DFT results

Q: What does ωB97X-D3(BJ) give for gaseous CF2BrCF2Br (name: 1,2-dibromotetrafluoroethane)?
A: The net charge on each Br atom from Hirshfeld population analysis is 0.01 e, the net charge on each C atom from Hirshfeld population analysis is 0.11 e and the net charge on each F atom from Hirshfeld population analysis is -0.06 e.

Task: estimate the ωB97X-D3(BJ) result for gaseous Br2 (name: bromine).
Answer: net charge on each Br atom from Hirshfeld population analysis 0.00 e

Task: estimate the ωB97X-D3(BJ) result for gaseous B2Br4 (name: diboron tetrabromide).
Answer: net charge on each Br atom from Hirshfeld population analysis -0.01 e and net charge on each B atom from Hirshfeld population analysis 0.03 e